According to LDA, trigonal Al₂PAs in No. 156 (remark: doubtful: it includes the strain energy of another functional's geometry) has an enthalpy of formation of -0.54 eV/atom. According to PBE, the (101) surface of SrNi2As2 in I4/mmm (3.9 Å film) has a specific surface energy of 0.66 J m⁻². At the PBEsol level, neutral Znᵢ in trigonal Zn₆SSe₄Te in No. 156 (relative to the pure elements, supercell of 36 atoms) shows a ΔEf of 2.22 eV. At the optB88-vdW level, the orthorhombic W₃GeSi₅(010) surface in No. 42 (thickness t = 20.5 Å) shows a work function Φ of 4.56 eV.